Compound, Symmetry, measured, Method, Remark, ΔE_f [eV per atom]
Pt4GeSi3, #6, -, PBEsol, doubtful: it includes the strain energy of another functional's geometry, -0.7
HgBa2CuO4, #123, -, PBEsol, -, -1.7
CdTiO2Cl2, #25, -, MS2, doubtful: it includes the strain energy of another functional's geometry, -1.9
TaVCN, #160, -, WC, doubtful: it includes the strain energy of another functional's geometry, -0.9
Mn4GaAlC2, #187, -, PBE, doubtful: it includes the strain energy of another functional's geometry, -0.2
TiVZn6, #123, -, PW91, doubtful: it includes the strain energy of another functional's geometry, -0.1
Al4P3As, #38, -, PBEsol, doubtful: it includes the strain energy of another functional's geometry, -0.5
YFe2, #194, -, PBE, doubtful: it includes the strain energy of another functional's geometry, 0.0
InYAl4N6, #8, -, r2SCAN, doubtful: it includes the strain energy of another functional's geometry, -1.3
BaHgO2, R-3m, -, r2SCAN, -, -1.8
TiN, #187, "TiN (face-centred cubic, Fm-3m): formation enthalpy -336.6 kJ/mol (298 K)", PET-OMat-S (machine-learned potential), -, -1.5
AlGa5N6, P3m1, -, PET-MAD-S 1.6 (machine-learned potential), -, -0.8
Mg3ZnTe4, Cmmm, -, PET-MAD-S 1.6 (machine-learned potential), -, -0.8
Mg10GaAs, #38, -, PBEsol, -, -0.1
Pb2SnZrO6, #225, -, LDA, doubtful: it includes the strain energy of another functional's geometry, -2.3
Tl3Ge, #194, -, PET-OMAD-S (machine-learned potential), -, 0.2